DFT results

## Mg2Pd3Sb (space group P-3m1), (10-10) surface, 3.9 Å film
LDA results
remark: doubtful: it includes the strain energy of another functional's geometry
specific surface energy: 1.43 J/m^2